First-principles data

compound; case; method; remark; migration barrier of the pair of substitutional W and a vacancy on Ru sites (along [2-1-10]) [eV]; migration barrier of the pair of substitutional W and a vacancy on Ru sites (along [01-10]) [eV]
W diffusion along the coincidence interface of Ru(0001) with Al-terminated α-Al2O3(0001); lattices matched 3:1 by surface cells, in-plane rotation 30°, Al2O3 lattice strained to fit by -1.6% and -1.6%; PBEsol; "the same calculation in r2SCAN missed its lab check; an idealized interface; not relaxed in its magnetic state; the cell's two interfaces act on each other across the thin layer"; 2.44; 2.44